Simulation summary

rVV10 predicts that Sn2Re2SeTe7 (space group P3m1) has a DOS within ~0.4 eV of EF of 0.692 states/eV per atom and an electron spin polarization in an energy window around EF of 2.77 %. PBEsol predicts that Mo4FeSe8 (space group F-43m) has a DOS within ~0.4 eV of EF of 0.722 states/eV per atom, an electron spin polarization in an energy window around EF of -15.48 % and a maximum spin magnetic moment on a single atom of 3.425 μ_B.